The (101) surface of Gd$_{5}$Te$_{7}$ (C2/m, monoclinic) was studied in r²SCAN, where its surface formation energy equals 0.43 J/m^2. In$_{2}$CuLiSe$_{4}$ (I$\bar{4}$, tetragonal) was studied in r²SCAN, where its bulk modulus B$_{0}$ equals 46 GPa.